Simulation summary

tetragonal Y2CoPt3Ga4 (P-4m2) was studied in r2SCAN, where its formation energy equals -0.89 eV/atom.

Within r2SCAN+rVV10, monoclinic Ba6Bi3P (P21/c) is found to have a formation energy of -1.15 eV/atom.

Within r2SCAN+rVV10, C4H4N6O5 (P21/c) is found to have a formation energy of -0.18 eV/atom.

triclinic Rb3TiF6 (P-1) was studied in r2SCAN+U, where its formation energy equals -3.33 eV/atom.

rhombohedral ScCuAu4Al2 (R-3m) was studied in r2SCAN, where its formation energy equals -0.46 eV/atom.

Within r2SCAN, CaCu3Al5 (Cmcm) is found to have a formation energy of -0.26 eV/atom.

Within r2SCAN, rhombohedral Cs2Pb(SeO3)2 (R-3m) is found to have a formation energy of -1.38 eV/atom.

tetragonal BaAu2Bi2 (P4/nmm) was studied in r2SCAN+rVV10, where its formation energy equals -0.56 eV/atom.

Rb3PbMn2Br9 (P-3m1) was studied in r2SCAN+U+rVV10, where its formation energy equals -1.50 eV/atom.

Within r2SCAN, tetragonal La3Cu2S6 (I4/mmm) is found to have a formation energy of -1.74 eV/atom.

monoclinic Cu5ZnGe (C2/c) was studied in r2SCAN, where its formation energy equals 0.01 eV/atom.

monoclinic PuSn2F8 (C2/m) was studied in r2SCAN+rVV10, where its formation energy equals -3.10 eV/atom.

Within r2SCAN+rVV10, triclinic In3ZrF7 (P1) is found to have a formation energy of -2.83 eV/atom.

Within r2SCAN+rVV10, orthorhombic H2I3 (Fdd2) is found to have a formation energy of 0.09 eV/atom.

Within r2SCAN, cubic Li2AgSn (F-43m) is found to have a formation energy of -0.37 eV/atom.

Within r2SCAN, monoclinic Ba7Au2N2 (C2/m) is found to have a formation energy of -0.53 eV/atom.

HfZrFe2 (P4/mmm) was studied in r2SCAN, where its formation energy equals -0.08 eV/atom.

Within r2SCAN, Zr5TiRu4 (P4/mmm) is found to have a formation energy of -0.56 eV/atom.

monoclinic NH4SbCl6 (C2/c) was studied in r2SCAN+rVV10, where its formation energy equals -0.86 eV/atom.

TiPt12Sn3 (P4/mmm) was studied in r2SCAN, where its formation energy equals -0.53 eV/atom.

Within r2SCAN+rVV10, monoclinic AgPdCl3 (C2/m) is found to have a formation energy of -0.66 eV/atom.

triclinic MgTi8O16 (P1) was studied in r2SCAN+U, where its formation energy equals -3.21 eV/atom.

hexagonal Hf2Co12Si7 (P-6) was studied in r2SCAN, where its formation energy equals -0.47 eV/atom.

Within r2SCAN, TiMn3Ir2Al2 (P-4m2) is found to have a formation energy of -0.65 eV/atom.

Within r2SCAN+rVV10, monoclinic C2H2N10Rb2 (P21/c) is found to have a formation energy of -0.10 eV/atom.

Within r2SCAN+rVV10, hexagonal TlICl2 (P63/mmc) is found to have a formation energy of -0.67 eV/atom.

Within r2SCAN, orthorhombic MgCoSn2 (Cmcm) is found to have a formation energy of 0.00 eV/atom.

Within r2SCAN+rVV10, monoclinic La6SnBi5 (C2/m) is found to have a formation energy of -1.20 eV/atom.

triclinic Eu2GeRuO8 (P1) was studied in r2SCAN, where its formation energy equals -2.14 eV/atom.

Within r2SCAN, orthorhombic MgPdAuGa (Pmmm) is found to have a formation energy of -0.53 eV/atom.

Y3AuC2 (P63/mmc) was studied in r2SCAN, where its formation energy equals -0.55 eV/atom.

Within r2SCAN+rVV10, monoclinic CH3N4NaO2 (P21/c) is found to have a formation energy of -0.61 eV/atom.